Computed values

a free-standing (110) film of 8 cation layers cut from monoclinic (P21/c) HfO2, with 3 NH3 taken up on each face per 38 Å² cell
functional: r2SCAN+rVV10
remark: not checked against measurements
average net atomic charge (Bader) of surface oxygen with 3 cation neighbors: -1.31 e
mean metal–ligand bond length of surface OH species attached to 1 metal centre: 2.05 Å
mean Bader charge of surface μ_1-OH: -0.71 e